DFT results

compound  symmetry  system  method  remark  substitution energy [eV]
In2Ga2AlAs5  No. 8  Hg_{In} (site 1 of 2), 1 out of 6  LDA  doubtful: it includes the strain energy of another functional's geometry  1.0
EuCd2As2  No. 164  Y_{Eu}, 1 out of 6  PET-OMat-S (machine-learned potential)  -  0.5
monoclinic Ga2S3  Cc  Br substituting for S (site 3 of 3), 1 in 18  PBE+D3(BJ)  doubtful: it includes the strain energy of another functional's geometry  1.0
SnSi7  No. 115  Al_{Si} (site 3 of 4), 1 out of 28  PET-OMat-S (machine-learned potential)  -  0.4